crystal  space group  case  theory  remark  result
Si30C10O55H30 supercell representing OSG (SiCOH) with 1 terminal methyl per 3 Si  -  one CO molecule, lowest-energy site in one cell, centered 3.34 Å from the nearest atom of the pristine glass, shortest contact C–H 2.93 Å  PBE0-D3(BJ) on r2SCAN+rVV10 geometries  not checked against measurements; the glass is a bond-switching model  gas insertion energy E_ins (w.r.t. the free gas, negative for binding) -0.30 eV
Ti at the Σ3 (111)[1-10] symmetric tilt grain boundary in fcc Al  -  most stable site, one solute atom per 0.83 nm²  r²SCAN  may depend on the cell's size  solute-to-nearest-Al distance for the Ti solute 2.80 Å; net Bader charge of the Ti solute 0.90 e; Voronoi atomic volume of segregated Ti 15.7 Å^3
α-Al2O3(0001) following HCl adsorption on the bare surface to θ = 5.1 nm⁻²  -  lateral cell area of 1.37 nm²  r2SCAN+rVV10  from a provisional projection  ICOHP(Cl-Al), mean for added Cl bonded to 1 Al -7.96 eV; mean BO(Cl–Al) by ICOBI, added Cl bonded to 1 Al 0.94
the gas-phase dissociative ionization e⁻ + InCl2(OSiH3) → InCl(OSiH3)⁺ + Cl + 2 e⁻  -  -  CCSD(T)//ωB97X-D3(BJ)  not checked against measurements  minimum energy thermochemically required for the reaction at 0 K 11.61 eV
clean (110) facet of Mo  -  reaction AcOH → C2H3O* + O* + H* (in which further bonds part too; AcOH = acetic acid), lateral cell area: 1.12 nm²  r2SCAN+rVV10  -  dTS(O–H) of the bond cleaved in the reaction 1.26 Å; lower bound on ν_imag of the transition state 1409 1/cm; ZPE(TS) − ZPE(separated reactants) -0.21 eV
cleavage of hydrogen from surface-bound SiHBr, with SiBr and H both staying adsorbed, on tetragonal WSi2(112) terminated by silicon  -  -  harmonic transition-state theory on RPBE//rev-vdW-DF2  the barrier may be too low, as DFT didn't follow the whole path  log10 of the site-normalized backward rate constant in s⁻¹ at unit coverages, 300 °C 5.8
methylated a-SiO2 (SiOCH model) with 2.8 Si-CH3 and 1.4 OH per nm²  -  reaction O-H* + Mo(NtBu)2(NMe2)2 → O-Mo(NtBu)(NHtBu)(NMe2)2* (Mo(NtBu)2(NMe2)2 = bis(tert-butylimido)bis(dimethylamido)molybdenum), lateral cell area: 1.45 nm²  rev-vdW-DF2//r2SCAN+rVV10  r2SCAN+rVV10 missed its lab check on barriers; one patch of a glass that a learned potential made; the slab may have a lower form  transition-state energy relative to the adsorbed state 0.37 eV; transition-state energy relative to the separated reactants -0.59 eV
Si28B6P4O75 model of BPSG with three B and two P for every 14 Si  -  reaction P-O + H2O → P-OH + H-O of one molecule with one P-O bond, P–O scission at a site chosen as representative, 1.56 Å bond, target P bound to 4 O, leaving-group O shared by 1 P and 1 Si with a bridging angle of 147°  rev-vdW-DF2 on r2SCAN+rVV10 geometries  the same calculation in r2SCAN+rVV10 missed its lab check on reaction energies; the glass is a bond-switching model  overall reaction energy from the free gas molecule and guest-free glass to the product (negative if downhill) -0.42 eV
non-crystalline In–Ga–Zn oxide with [In]:[Ga]:[Zn] = 10:1:1  -  O atom (bonded to 4 In; to 3 In without the defect; 2.57 Å from the defect) at interstitial H (charge -1; as H on metal; nearest metals In at 1.9 Å, In at 2.3 Å, In at 2.9 Å, Ga at 3.1 Å and Ga at 3.4 Å)  LAK on r2SCAN geometries  such values missed their lab check; a learned potential made the glass; usually not the lowest form at this charge; the sign means little, as η is near 1  oxygen-17 quadrupolar coupling C_Q 1.22 MHz
formation of N* and Si* from SiN* on a CoSi(100) slab whose termination exposes both Co and Si atoms  -  -  r2SCAN+rVV10//rev-vdW-DF2  the same calculation in rev-vdW-DF2 missed its lab check; the saddle has no imaginary mode on a rigid slab; the slab's lower magnetic state isn't used  ETS − EIS, with the adsorbed reactant as initial state 0.97 eV
hydroxylated m-ZrO2(-111), bridging OH coverage 4.5 nm⁻²  -  reaction HfCp2Cl2 → Hf(C5H5)2Cl* + Cl* (HfCp2Cl2 = dichlorobis(cyclopentadienyl)hafnium), lateral cell area: 1.33 nm²  HSE06-D3(BJ)//r2SCAN+rVV10  not checked against measurements  reaction energy from the separated reactants to the adsorbed products, with the surface annealed -2.29 eV
H_i near the a-HfO2/a-InGa3Zn2O8 interface  -  distance to interface 2 = 1.9 Å, in a-InGa3Zn2O8, CN(O) = 1 at q = +1, CN(In) = 1 at q = -1  HSE06  one site in one model  total spin magnetic moment (q = +1) 0.00 μ_B; shortest bond length of the H atom, to O, charge state +1 0.974 Å; intrinsic atomic orbital charge, H atom, q = +1 0.35 e
monoclinic gallium sesquioxide  -  Zn atom occupying a Ga lattice site (Zn_Ga), Ga_tet site, -1 charge state, n_def = 1×10²⁰ cm⁻³, scattering by free carriers not included  PBEsol (partly with r2SCAN force constants) + T-matrix and Boltzmann transport  the same calculation in r2SCAN missed its lab check on dopants that give free carriers; the defect's scattering is probably a little low; the longest shear waves are probably too slow  ⟨τph-def⁻¹⟩ at 1 THz (IFC perturbation only) 0.11 ns⁻¹
zinc-blende GaAs  F-43m  interstitial P, charge +1, no free-carrier scattering  HSE06 (partly with r2SCAN force constants) + T-matrix and Boltzmann transport  the same calculation in r2SCAN missed its lab check on dopants that give free carriers; the defect's scattering is probably a little low; from a small supercell, whose images affect the defect strongly  critical defect concentration for a 10% drop in κL at room temperature 3.2e+18 cm⁻³; critical defect concentration for a 50% drop in κL at room temperature 5.3e+19 cm⁻³
ion-pair production in the gas phase (e + CrOBr → CrO⁺ + Br⁻ + e)  -  -  B2GP-PLYP-D3(BJ)//ωB97X-D3(BJ)  not checked against measurements; spin-contaminated  minimum energy thermochemically required for the reaction at 0 K 8.81 eV
clean (10-10) surface of GaN  -  C atom (in C6H18HfN3; bonded to 3 H and N; one of 6 alike) of the adsorbed product of the step Hf(NMe2)4 → Hf(NMe2)3* + NMe2*, coverage 1.01 × 10¹⁴ cm⁻²  r2SCAN ΔSCF on r2SCAN+rVV10 geometries  not checked against measurements; the product may have lower forms  C 1s core-level shift with respect to C bound to 3 H and N in gas-phase Hf(NMe2)4 0.37 eV; ΔBE_initial(C 1s) relative to C bound to 3 H and N in gas-phase TDMAHf 1.46 eV; ΔBE_final-state(C 1s) vs. C bonded to 3 H and N in Hf(NMe2)4(g) -1.09 eV
Si–N bond cleavage in the silicon nitride cluster model Si(NH2)2(OH)-NHSiH3 by HF with acetic acid in aqueous solution  -  reactants plus 3 explicit H2O, preformed etchant complex conc. 1 M, associative mechanism  ωB97M-V/SMD//B3LYP-D4  this method missed its lab check  ΔE_elec of the reactant complex vs. separated reactants -81.8 kJ/mol; ΔE_elec of TS1 (Si-F formation) vs. separated reactants -68.9 kJ/mol; electronic energy of the first intermediate (adduct) relative to the separated reactants -128.2 kJ/mol; ΔE_elec of the H-transfer transition state TS2 vs. separated reactants -126.2 kJ/mol; ΔEel(separated reactants → adduct IM2) -150.3 kJ/mol; electronic energy of transition state 3, where the silicon–oxygen bond forms, relative to infinitely separated reactants -113.9 kJ/mol
clean (111) facet of Cu  -  reaction [C5H7O2]* + Hf(NMe2)4 → NMe2* + [C5H7O2]Hf(NMe2)3* (Hf(NMe2)4 = tetrakis(dimethylamido)hafnium) at a full inhibitor layer of acetylacetone (enol) (bound by Hacac → C5H7O2* + ½ H2; 2.7 per nm²), 1.48 nm² slab cell, gas phase at 10 Pa  transition-state theory on optB88-vdW//r2SCAN+rVV10  not checked against measurements; a product has no bond to the surface, and might desorb; an unconfirmed saddle; includes a rearrangement of the surface; the product can fall back, so it assumes a further step that takes 1 s; with estimated vibrations  log10 of the net rate per site in s⁻¹ at 150 °C, ignoring competing reactions 2.2; log10 of the net rate per site in s⁻¹ at 250 °C, ignoring competing reactions -1.2; log10 of the net rate per site in s⁻¹ at 350 °C, ignoring competing reactions -3.9
HF adsorbed at the (011) face of IrSi with Si termination (axis convention b < a < c)  -  -  r2SCAN+rVV10//rev-vdW-DF2  the same calculation in rev-vdW-DF2 missed its lab check on binding energies  harmonic ΔG_ads at 200 °C, 10 Pa 0.55 eV; harmonic ΔG_ads at 300 °C, 10 Pa 0.74 eV; harmonic ΔG_ads at 400 °C, 10 Pa 0.93 eV
Mo_6 cluster on 1L-MoSe2  -  not reacted with the substrate  r2SCAN+rVV10  this method missed its lab check; rests on an intact structure that is metastable against reacting with the surface  energy of the heaped or upright form less the flat-lying form -2.12 eV
Ca-Zr co-doped wurtzite Al0.75Sc0.25N with 2.08% Ca and 2.08% Zr on the cation sites  -  fully relaxed, single Al34Sc12ZrCaN48 SQS  r²SCAN  not checked against measurements  cell length a 3.247 Å; c lattice parameter 5.035 Å
N solute at the Σ5(310)[001] STGB in fcc Rh  -  area per solute atom of 0.91 nm²  RPBE  only its sign in r2SCAN was checked against measurements  Rice-Wang change in work of separation per solute atom, solute at its most stable site on either fracture surface (negative if embrittling) -1.16 eV
amorphous HfO2 with 6.7 OH per nm²  -  reaction Hf(NMe2)4 → HfC8H24N4(H)* (in which the surface's O-H bond parts, with what it took from the surface in brackets; Hf(NMe2)4 = tetrakis(dimethylamido)hafnium) at a full inhibitor layer of hexanethiol (bound by HexSH + OH* → C6H13S* + H2O; 4.2 per nm²), less one molecule per cell,, 1.19 nm² cell, gas at 10 Pa  transition-state theory on rev-vdW-DF2//r2SCAN+rVV10  not checked against measurements; from a constrained structure, not a true saddle; one patch of a glass that a learned potential made; the product can fall back, so it assumes a further step that takes 1 s; the reference layer relaxed to a lower form; the top may be a constrained point on the way into the layer; with estimated vibrations  log10 of the net rate per site in s⁻¹ at 150 °C, ignoring competing reactions -12.6; log10 of the net rate per site in s⁻¹ at 250 °C, ignoring competing reactions -14.2; log10 of the net rate per site in s⁻¹ at 350 °C, ignoring competing reactions -15.2
F on O's site in a stack of amorphous Ta2O5 between TiN(001) electrodes with 5.2 more O per nm²  -  2.0 Å from the electrode's outer plane at interface 1, at a site bonded to 1 Ta + 1 Ti, 8.6×10¹³ per cm²  PBEsol  one site in one model; not checked against measurements  E_form (EF = electrode Fermi level, μ referenced to molecular F2 and O2) -0.53 eV
Ge–O bond cleavage in Ge(OH)3-OSiH3 (a cluster model of SiGe oxide) by aqueous OH⁻  -  associative pathway, 3 additional explicit waters, etchant concentration 1 mol/L  PBE0-D3(BJ)/SMD//B3LYP-D4  this method missed its lab check; the change with temperature is unreliable  lg(k/s⁻¹) per bond from Eyring theory at 80 °C and c(etchant) = 1 mol/L 7.7
gold dialuminide  Fm-3m, no. 225  Cl interstitial defect (Cl_i)  LAK + defect scattering theory  not checked against measurements; a host atom left its site as it relaxed; spin-orbit coupling would change it  residual resistivity per atomic percent in the dilute limit 15.0 μΩ cm per at.%
Al2IrLi  Fm-3m, no. 225  (110) single crystal, in-plane transport perpendicular to [1-10], fully diffuse surface scattering (p = 0)  r2SCAN + a Boltzmann size-effect model  not checked against measurements; its bulk resistivity comes from a calculation that missed its lab check  resistivity at 295 K for a film thickness of 5 nm 18.9 μΩ-cm; resistivity at 295 K for a film thickness of 10 nm 14.5 μΩ-cm; resistivity at 295 K for a film thickness of 20 nm 12.1 μΩ-cm
Br⁻ + VBr3 dissociation channel of isolated VBr4⁻  -  -  ωB97M-V//ωB97X-D3(BJ)  not checked against measurements; unsure, as CCSD(T) disagrees  ΔE_diss(0 K) 3.26 eV
Σ5 [001] (430)/(100) asymmetrical tilt grain boundary in face-centered cubic iridium  -  -  PBEsol  the same calculation in r2SCAN missed its lab check  σGB (grain boundary energy) 1.987 J/m^2
the third transition state in the aqueous cleavage of the Si-N bond of Si(CH3)(NH2)2-NHSiH3 (a cluster model of SiCN) by HF with H3O⁺  -  3 further explicit waters, etchant at 1 mol/L, its parts already together, associative path; at this point: H transfer  B3LYP-D4/C-PCM  -  length of the Si–N bond to the leaving group 1.817 Å; imaginary frequency (absolute value) 942 1/cm
IrTe2  C2  r2SCAN structure, axes b < a < c  PBEsol + Boltzmann transport with a constant mean free path  the same calculation in r2SCAN missed its lab check; without dispersion, so weakly bound layers or chains may lie too far apart; the mean Hall coefficient's sign depends on the scattering that is assumed; so anisotropic that a polycrystal's value can lie far from the mean  295 K ordinary Hall coeff. (low field, avg. over directions, − for electrons, + for holes) 4.99 ×10⁻¹⁰ m³/C
glassy HfF4  -  reaction Hf* + 4 F* + 4 HCl(g) → Hf vacancy + HfCl4(g) + 4 HF(g) at a top Hf atom (originally bonded to 6 F), lateral cell area of 1.39 nm²  RPBE//r2SCAN+rVV10  r2SCAN+rVV10 missed its lab check on which materials etch; one site of one small amorphous model  overall reaction energy per removed atom 1.61 eV